## Y4BSeS2 (I-4m2)
r2SCAN meta-GGA results
interband ε2 at 3 eV: 5.8
interband ε2 at 5 eV: 5.4

## BiBa3Sb (P21/c)
r2SCAN shifted to the HSE06 gap+SOC results
refractive index at 25° from [001] at a wavelength of 589 nm: 3.11
principal refractive index at 589 nm (35° from a): 3.20
refractive index nb at 589 nm: 3.16

## GaScF6 (Fm-3m)
r2SCAN meta-GGA results
E_hull: 6 meV per atom
cohesive energy of the solid: 5.10 eV atom⁻¹
mass density: 3.21 g/cm3

## CoZnPb2O6 (R3)
r2SCAN+U results
3d orbital population per Co atom (occupied states): 7.2
barycentre of the filled part of the Co 3d band referenced to the Fermi energy: -2.45 eV
2p orbital population per O atom (occupied states): 5.0
barycentre of the filled part of the O 2p band referenced to the Fermi energy: -2.95 eV

## Cu3RhLa2 (Pmm2)
r2SCAN meta-GGA results
bare plasma frequency ωpl: 3.36 eV
root-mean-square Fermi velocity: 3.73 ×10⁵ m/s
ρ0λ product: 17.8 ×10⁻¹⁶ Ω m²
smallest intraband plasma frequency: 2.90 eV
largest intraband plasma frequency: 3.82 eV
electrical resistivity times electron mean free path (ρ·λ) for transport along the best axis: 14.4 ×10⁻¹⁶ Ω m²

## FeRuAl2 (P2/m)
r2SCAN meta-GGA results
bulk modulus B0: 162 GPa

## Sn4Au2Co (C2/m)
r2SCAN meta-GGA results
5p orbital population per Sn atom (occupied states): 2.6
barycentre of the filled part of the Sn 5p band referenced to the Fermi energy: -3.26 eV

## HfMgN2 (I41/amd)
r2SCAN+SOC results
depth of the split-off band below the valence-band maximum: 0.16 eV
magnitude of the valence-band spin splitting: 0.00 meV
valence-band spin-splitting constant: 0.00 eV Å
conduction band spin-splitting energy: 0.00 meV
conduction-band spin-splitting constant α: 0.00 eV Å

## AlNaRb2Sb2 (Ibam)
r2SCAN+rVV10 results
E(VB) − E(VB−1): 0.06 eV

## C6H12N2NiO6 (P21)
r2SCAN+U+rVV10 results
E_hull: 141 meV per atom
mass density: 1.99 g/cm3

## Sn6Ru4Sm (I-42m)
r2SCAN meta-GGA results
interband ε2 at 3 eV: 18
interband ε2 at 5 eV: 11

## AlFeCoO4 (P41)
r2SCAN+U results
shear modulus: 85.7 GPa
Young's modulus: 226 GPa
lateral contraction ratio ν: 0.32
mass density: 4.89 g/cm3
bulk modulus B: 206 GPa
elastic anisotropy index Aᵁ: 0.42

## CuZr6Sb2 (P-62m)
r2SCAN meta-GGA results
absorption cross section per particle volume (C_abs/V) for a small sphere immersed in water, 400 to 700 nm: 15 μm²/μm³
absorption cross section per particle volume (C_abs/V) for a small sphere immersed in water, 700 to 1350 nm: 5.0 μm²/μm³

## SrYO4B (Pnma)
r2SCAN meta-GGA results
hole eff. mass (c direction): 1.8 m0
mh* (∥ b): 8.4 m0
a-axis hole mass mh,a: 16 m0

## NaHgIF2 (P21/m)
r2SCAN+rVV10 shifted to the HSE06 gap results
refractive index nb at 589 nm: 1.87
refractive index at 45° from [001] at a wavelength of 589 nm: 1.91
principal refractive index at 589 nm (33° from a): 2.23

## ordered Na0.5Li0.5SnS2 (Fmm2)
r2SCAN meta-GGA results
interband ε2 at 3 eV: 3.1
interband ε2 at 5 eV: 5.9

## PbRe2O8 (lead(II) perrhenate) (P31m)
HSE06 hybrid DFT results
calculated Eg (direct): 5.05 eV
calculated band gap with SOC: 4.76 eV
calculated lowest direct bandgap including spin-orbit interaction: 4.76 eV

## VNi4Pt4 (I4/mmm)
r2SCAN meta-GGA results
stiffness matrix element C11: 386 GPa
stiffness matrix element C12: 152 GPa
stiffness matrix element C13: 193 GPa
stiffness matrix element C33: 329 GPa
stiffness matrix element C44: 139 GPa
stiffness matrix element C66: 74.8 GPa

## Ti6Ni16Si7 (Fm-3m)
r2SCAN meta-GGA results
R(450 nm): 51 %
R(550 nm): 55 %
R(633 nm): 57 %
R(650 nm): 56 %

## ZnAgPtMg (F-43m)
r2SCAN meta-GGA results
density of states at the Fermi level with spin-orbit coupling: 0.30 per eV per atom

## Ga12IrCa4 (Im-3m)
r2SCAN meta-GGA results
orbital-resolved DOS at EF for Ca 3d (eV⁻¹ per Ca atom): 0.45
orbital-resolved DOS at EF for Ir 5d (eV⁻¹ per Ir atom): 0.75
orbital-resolved DOS at EF for Ga 4s (eV⁻¹ per Ga atom): 0.058
orbital-resolved DOS at EF for Ga 4p (eV⁻¹ per Ga atom): 0.41

## Sn2Mg2Ba (P4/nmm)
r2SCAN meta-GGA results
average volume of barium atoms by Bader partitioning: 30.1 Å³
average volume of magnesium atoms by Bader partitioning: 8.5 Å³
average volume of tin atoms by Bader partitioning: 49.9 Å³

## AuSr2Ba6 (Fm-3m)
r2SCAN meta-GGA results
5p orbital population per Ba atom (occupied states): 6.0
barycentre of the filled part of the Ba 5p band referenced to the Fermi energy: -14.76 eV
5d orbital population per Au atom (occupied states): 9.8
barycentre of the filled part of the Au 5d band referenced to the Fermi energy: -5.09 eV

## PtRhLa4Te2 (P2/m)
r2SCAN+rVV10 results
orbital-resolved DOS at EF for La 5d (eV⁻¹ per La atom): 0.94
orbital-resolved DOS at EF for La 4f (eV⁻¹ per La atom): 0.098
orbital-resolved DOS at EF for Rh 4d (eV⁻¹ per Rh atom): 0.12
orbital-resolved DOS at EF for Pt 5d (eV⁻¹ per Pt atom): 0.062
orbital-resolved DOS at EF for Te 5s (eV⁻¹ per Te atom): 0.012
orbital-resolved DOS at EF for Te 5p (eV⁻¹ per Te atom): 0.22